DFT results

1. KMgBr3 in P6_3/mmc, no. 194: r2SCAN+rVV10 net magnetization 0.00 μ_B/atom